Simulation summary

r²SCAN+rVV10 gives WF₆ on hydroxylated monoclinic ZrO₂(001) with 7.5 bridging OH per nm² (0.93 intact molecules per nm²) (remark: at best metastable, as a reacted form is lower in r2SCAN+rVV10) a shortest bond from adsorbate F to surface Zr of 2.21 Å, a shortest bond from adsorbate W to surface O of 1.91 Å, a shortest hydrogen bond (O-H···F, from the surface's H to the acceptor) of 1.68 Å and a largest change in W-F bond length on adsorption of 0.234 Å.